First-principles data

Crystal & Functional & Shortest bond from adsorbate C to surface Ir [Å] & Shortest bond from adsorbate O to surface Ir [Å] & C-H bond length within the adsorbate [Å] & Longest C-C bond length within the adsorbate [Å] & Longest C-O bond length within the adsorbate [Å] & Longest C-F bond length within the adsorbate [Å] \\
\hline
adsorbed CHC(CF$_{3}$)(O)O on Ir(100) & rev-vdW-DF2 & 2.01 & 2.03 & 1.10 & 1.55 & 1.51 & 1.35 \\